Simulation summary

[r2SCAN on r2SCAN+rVV10 geometries] clean (111) surface of iridium, C atom (bonded to H, 2 C and Pt, and to Ir of the surface) of intact adsorbed Pt(MeCp)Me3, adsorbed at a surface density of 0.98 × 10¹⁴ per cm²: Q_Bader of C (ground state) = -0.19 e, Bader atomic charge q(C) in the core-hole final state, hole charge counted = -1.04 e, Bader electrons gained by the adsorbate upon core-hole creation (overestimates the charge transfer) = 0.89
[r2SCAN on r2SCAN+rVV10 geometries] bare Si0.5Ge0.5(100), with buckled dimers (p(2×2)), C atom (bonded to H, N and C; one of 2 alike) of intact adsorbed pyridine, coverage 0.82 per nm² (remark: one random arrangement of the alloy): Q_Bader of C (ground state) = 0.53 e
[r2SCAN on r2SCAN+rVV10 geometries] α-cristobalite SiO₂(101) surface with 2.4 OSi(CH3)3 and 2.4 OH groups per nm², C atom (in C4H8O; bonded to 2 H and 2 C; one of 2 alike) of reacted butanal (turned into C5H11O (with CH3 from the slab, on Si)), adsorbed at a surface density of 0.61 × 10¹⁴ per cm² (remark: one of several forms of this termination; other products may be lower): Q_Bader of C (ground state) = 0.00 e, Bader atomic charge q(C) in the core-hole final state, hole charge counted = -1.07 e, Bader electrons gained by the adsorbate upon core-hole creation (overestimates the charge transfer) = 0.16
[r2SCAN on r2SCAN+rVV10 geometries] gaseous tetrakis(dimethylamido)tin (Sn(NMe2)4), C atom (bonded to 3 H and N; one of 8 alike), free molecule: Q_Bader of C (ground state) = 0.36 e, Bader atomic charge q(C) in the core-hole final state, hole charge counted = -0.76 e
[r2SCAN on r2SCAN+rVV10 geometries] Mo(110) with half a monolayer of O adsorbed at three-fold hollows in a (2×1) pattern, C atom (in C4H10Ga; bonded to 3 H and C; one of 2 alike) of reacted GaEt3 (split into C4H10Ga (on O) and C2H5 (on Mo)), adsorbed at a surface density of 0.89 × 10¹⁴ per cm² (remark: other products may be lower; the hole is probably overscreened in this small cell): Bader atomic charge q(C) in the core-hole final state, hole charge counted = -1.10 e, Bader electrons gained by the adsorbate upon core-hole creation (overestimates the charge transfer) = 0.34
[r2SCAN on r2SCAN+rVV10 geometries] bare Si(100), with buckled dimers (p(2×2)), C atom (bonded to 3 H and N; one of 6 alike) of intact adsorbed ZrCp(NMe2)3, coverage 0.85 per nm² (remark: partly dissociated, with a bond stretched by over 18%): Q_Bader of C (ground state) = 0.41 e, Bader atomic charge q(C) in the core-hole final state, hole charge counted = -0.76 e, Bader electrons gained by the adsorbate upon core-hole creation (overestimates the charge transfer) = 0.28, peak-to-peak variation of the initial-state carbon 1s shift among like atoms = 0.53 eV
[r2SCAN] cubic Pt [Fm-3m], vacancy-trapped carbon, C coordinated by 5 Pt (remark: run without spin, though r2SCAN would give the crystal moments): QTAIM atomic charge q(C) = -0.28 e, C Bader volume = 7.2 Å³
[r2SCAN on r2SCAN+rVV10 geometries] amorphous Al₂O₃ surface at a coverage of 7.2 OH per nm², C atom (bonded to 2 O and C) of intact adsorbed acetic acid, adsorbed at a surface density of 0.90 × 10¹⁴ per cm² (remark: one small patch, and a learned potential made the glass; the surface is metastable, as it has a lower form; less sure, as electrons probably drifted into a level that the hole pulls down): Bader atomic charge q(C) in the core-hole final state, hole charge counted = 0.51 e, Bader electrons gained by the adsorbate upon core-hole creation (overestimates the charge transfer) = 0.22
[r2SCAN on r2SCAN+rVV10 geometries] pristine RuAl(110), C atom (in C12H13Ru; bonded to 2 H and 2 C; one of 2 alike) of reacted (benzene)(1,3-cyclohexadiene)ruthenium (split into C12H13Ru (on Al and Ru) and H (on Ru)), adsorbed at a surface density of 1.00 × 10¹⁴ per cm² (remark: other products may be lower): Q_Bader of C (ground state) = 0.09 e
[r2SCAN on r2SCAN+rVV10 geometries] clean (0001) surface of ruthenium, C atom (bonded to 3 H and C) of intact adsorbed butanal, adsorbed at a surface density of 0.99 × 10¹⁴ per cm² (remark: the hole is probably overscreened in this small cell; a charge-transfer final state, so the main line may lie higher): Bader atomic charge q(C) in the core-hole final state, hole charge counted = -1.12 e, Bader electrons gained by the adsorbate upon core-hole creation (overestimates the charge transfer) = 0.42
[r2SCAN on r2SCAN+rVV10 geometries] HfO₂(-111) (monoclinic, hydroxylated, 2.3 terminal OH nm⁻² + 2.3 bridging OH nm⁻²), C atom (bonded to H, N and 2 C; one of 2 alike) of intact adsorbed SiH3(NiPr2), adsorbed at a surface density of 0.76 × 10¹⁴ per cm²: Q_Bader of C (ground state) = 0.38 e, Bader atomic charge q(C) in the core-hole final state, hole charge counted = -0.71 e, Bader electrons gained by the adsorbate upon core-hole creation (overestimates the charge transfer) = 0.14
[r2SCAN on r2SCAN+rVV10 geometries] gaseous tetraisopropoxohafnium (Hf(OiPr)4), C atom (bonded to H, O and 2 C; one of 4 alike), free molecule: Q_Bader of C (ground state) = 0.61 e, Bader atomic charge q(C) in the core-hole final state, hole charge counted = -0.51 e
[r2SCAN on r2SCAN+rVV10 geometries] pristine InP(110), C atom (in C3H9Si; bonded to 3 H and Si; one of 3 alike) of the adsorbed product of the step SiMe3(NMe2) → SiMe3* + NMe2*, adsorbed at a surface density of 0.68 × 10¹⁴ per cm² (remark: the product may have lower forms): Q_Bader of C (ground state) = -0.67 e, Bader atomic charge q(C) in the core-hole final state, hole charge counted = -1.40 e, Bader electrons gained by the adsorbate upon core-hole creation (overestimates the charge transfer) = 0.21, peak-to-peak variation of the initial-state carbon 1s shift among like atoms = 0.32 eV
[r2SCAN on r2SCAN+rVV10 geometries] clean (110) surface of tungsten, C atom (bonded to H and 2 O, and to W of the surface) of intact adsorbed HCOOH, adsorbed at a surface density of 0.88 × 10¹⁴ per cm²: Q_Bader of C (ground state) = 0.58 e, Bader atomic charge q(C) in the core-hole final state, hole charge counted = -0.15 e, Bader electrons gained by the adsorbate upon core-hole creation (overestimates the charge transfer) = 0.67
[r2SCAN on r2SCAN+rVV10 geometries] gaseous tetraethoxysilane (Si(OEt)4), C atom (bonded to 3 H and C; one of 4 alike), free molecule: Q_Bader of C (ground state) = -0.02 e, Bader atomic charge q(C) in the core-hole final state, hole charge counted = -1.10 e
[r2SCAN on r2SCAN+rVV10 geometries] pristine NiAl(110), C atom (bonded to 2 H, O and C) of intact adsorbed EtOH, adsorbed at a surface density of 1.08 × 10¹⁴ per cm² (remark: the hole is probably overscreened in this small cell): Bader atomic charge q(C) in the core-hole final state, hole charge counted = -0.64 e, Bader electrons gained by the adsorbate upon core-hole creation (overestimates the charge transfer) = 0.45